First-principles data

crystal; symmetry; case; method; result; lab value
MgTiB₄(112̄0) slab; P6/mmm; 7.5 Å thick layer; DFT (LDA); "avg. NN distance rNN 1.900 Å; geometric slab thickness excluding atomic radii 6.414 Å; shortest interatomic contact 1.588 Å"; -
CoCu₃; Fm3̄m; -; PET-OMat-S (machine-learned potential); "elastic stiffness constant C11 145.6 GPa; elastic stiffness constant C12 151.7 GPa; elastic stiffness constant C44 113.1 GPa"; -
RuSe2; Pa-3; (001) surface, 11.9 Å film; DFT-r2SCAN; ionization energy 5.14 eV; -
B2 NiAl; Pm-3m; -; DFT-PBE; "near-Fermi-level density of states (DOS, window half-width ≈ 0.2 eV) 0.425 states/eV per atom; average electron speed at the Fermi level 7.236 10⁵ m/s"; -
C; -; O_C center in a sheet, 1-in-32 replacement; DFT-PBEsol; "calculated largest eigenvalue gap in the neighborhood of the Fermi level 0.574 eV; calculated energy of the lowest unoccupied state relative to the highest occupied state 0.493 eV"; -
Ba2ZrSnO6; P4/mmm; neutral F interstitial, 30-atom cell; DFT-PBEsol; "cell spin magnetic moment 1 Bohr magnetons; largest atomic spin magnetic moment 0.442 Bohr magnetons"; -
SiC; Imm2; V_C⁰ center, (110) biaxial strain ε = -3%, 32-atom cell, C-rich limit; SevenNet-0 (machine-learned potential); energy of formation 2.83 eV; -
RuCo₅Ni; Cm; -; DFT-PBE; shortest interatomic contact 2.480 Å; -
TiGeSi; F222; -; r2SCAN+rVV10+SOC; near-Fermi-level density of states (DOS, window half-width ≈ 0.4 eV) 0.331 states/eV per atom; -
Mg2AsCl; R-3m; -; HSE06@PBE; calculated energy gap 1.37 eV; -
Ta₂CAl(112̄0) slab; R3̄m; 9.2 Å thick layer; MS2; WF 3.82 eV; -
Sn3Ge5; P3m1; neutral Sn vacancy (next to 3 Ge and 1 Sn), 32-atom cell, Sn-rich; DFT-PBE; energy of formation 0.50 eV; -
cubic CdF₂(111) slab; -; 19.0 Å thick layer; revPBE+D3(BJ); CBM depth below vacuum 5.01 eV; CdF2 (fluorite, Fm-3m): electron affinity 4 eV (single crystal, photoemission yield)
MoGeSi(110) slab; I4mm; 6.9 Å thick layer; PBE+D2; WF 4.19 eV; -
ReNCl₄; I4; Oᵢ⁰ center, calculated in a cell of 24 atoms; rev-vdW-DF2; "calculated largest eigenvalue gap in the neighborhood of the Fermi level 0.718 eV; calculated energy of the lowest unoccupied state relative to the highest occupied state 0.718 eV"; -
InAlSb₂; P4̄m2; -; DFT (LDA); V/N 30.9 Å³/atom; -
FeCoNi; P3m1; (11-20) surface, 3.7 Å film; PET-OMat-S (machine-learned potential); surface energy γ 2.36 J/m²; -
ZnCdSn2O6; R3; -; MACE-MPA-0 (machine-learned potential); "transverse wave speed cT in a polycrystalline solid 2.302 km s⁻¹; Debye characteristic temperature from elastic data 331.7 K"; -
CrCl3; -; sheet; HSEsol; largest atomic spin magnetic moment 2.945 Bohr magnetons; -
Ga₂Al₂SbAs₃; Fmm2; -; PET-MAD-S 1.6 (machine-learned potential); formation energy -0.44 eV per atom; -
AlGa₃P₃As; Amm2; -; DFT (LDA); mixing enthalpy with respect to Amm2 Ga₄P₃As and Amm2 Al₄P₃As -2.707 meV per atom; -
SnSiO₄(110) slab; C222₁; 15.3 Å thick layer; DFT-PBEsol; "avg. NN distance rNN 1.688 Å; geometric slab thickness excluding atomic radii 13.22 Å; shortest interatomic contact 1.601 Å"; -
NaO₃Br(001) slab; P2₁3; 13.3 Å thick layer; DFT-PBE; calculated energy gap 4.42 eV; bulk NaO3Br (P213): optical gap 4.85 eV (single crystal, fundamental absorption, indirect transitions, optical absorption)
Bi₂NbVO₈; I4̄m2; -; LDA+U; V/N 14.9 Å³/atom; -